DFT results

According to DD-r2SCAN, the $\mathrm{Mg_{Hf}}$–$\mathrm{N_{O}}$ pair in hafnium oxide (HfO$_{2}$) (Pca2$_{1}$) (most stable geometry for each charge state) (remark: the supercell may bias an open shell's anisotropy; not checked against measurements) has a lowest principal elastic dipole moment at charge +2 and E$_{F}$ = E$_{v}$ (positive sign: defect expands the lattice) of -3.1 eV, a middle eigenvalue of the elastic dipole tensor, charge state +2, E$_{F}$ at the valence band maximum (positive for lattice expansion) of 4.3 eV and a most positive principal value of the elastic dipole tensor for charge state +2, Fermi level pinned at the VBM (positive for an expansive defect) of 12.3 eV.